r2SCAN predicts that CrMoO6Sr2 [Fm-3m] has a K0 of 184 GPa.
r2SCAN predicts that perovskite InLaO3 (remark: without LO-TO splitting) has a top zone-centre optical mode of 611 cm^-1.